First-principles data

Q: What does DFT-PBE give for the (010) facet of Ge5S2Te3 [Cm] (d_slab = 4.0 Å) (remark: doubtful)?
A: The theoretical smallest direct gap is 1.449 eV.